Computed values

* tetragonal NiCoSi₄ (P4/mmm), Ru_{Co}, 1 in 4: DFT (PBEsol) (remark: doubtful: it includes the strain energy of another functional's geometry) substitution energy 0.92 eV
* triclinic ordered Ga₀.₅Al₀.₅As (P1), Zn_{Ga} (site 2 of 2), 1 in 8: DFT (PBEsol) calculated widest gap near the Fermi level 1.087 eV, calculated gap between filled and empty levels 0.000 eV
* A15 Ta(001) slab, 3.3 Å film: DFT (PBEsol) density of states within about 0.2 eV of the Fermi level 1.890 states/eV per atom
* Zr2AlN (P63/mmc), O substituting for N, 25% O: DFT (PBE) lattice constant a 3.234 Å, lattice constant c 14.51 Å, mean distance from the doped site to its 6 nearest neighbours 2.324 Å, change in volume per atom -0.352 %
* CoNiAl5 (Cm), (010) surface, 4.2 Å film: DFT (PBEsol) surface energy 1.53 J/m2
* monoclinic BiSbSe₃ (Cm), 2D form, 1 layer: r²SCAN+rVV10 (remark: doubtful) electron affinity 4.91 eV
* HfW2CrN2 (P4mm), (110) surface, 4.3 Å film: DFT-LDA (remark: doubtful) work function 4.23 eV
* orthorhombic Bi₂SeSCl₂ (Pmc2₁): PBE+D3(BJ) density 6.254 g/cm³, mean distance to the nearest neighbour 2.775 Å, lattice constant a 4.007 Å, lattice constant b 10.50 Å, lattice constant c 7.574 Å, mean distance from S to its 3 nearest neighbours 2.700 Å
* tetragonal Ti₂ZrN₃ (I4/mmm): PET-OMAD-S (machine-learned potential) volume 10.3 Å³/atom
* Mo2WSe3Te3 (Cm): DFT-LDA (remark: doubtful: it includes the strain energy of another functional's geometry) formation energy -0.43 eV/atom
* rhombohedral ordered Mg₀.₈Zn₀.₂O (R-3m), F_{O} (site 3 of 3), 1 in 20: HSEsol (remark: doubtful) net spin moment of the cell 0.500 μB, largest spin moment on one atom 0.033 μB
* W2Mo5, (001) film, about 10 Å thick ({411} on the underlying cubic axes), with Nb for the outermost Mo: optB88-vdW density of states within about 0.2 eV of the Fermi level 0.877 states/eV per atom
* rhombohedral ordered ZnS₀.₅Se₀.₅ (R3m): r2SCAN meta-GGA lattice constant a 3.907 Å, lattice constant c 38.32 Å
* PbSiC2 (P3m1), Ga substituting for Pb (site 2 of 4), 25% Ga: DFT (PBE) lattice constant a 3.343 Å
* rhombohedral Cd₃MgS₂Te₂(11-20) slab (R3m), 10.8 Å film: DFT (PBEsol) electron affinity 4.15 eV
* tetragonal Ca₃BaF₄Cl₄ (I4mm): PET-MAD-S 1.6 (machine-learned potential) volume 19.0 Å³/atom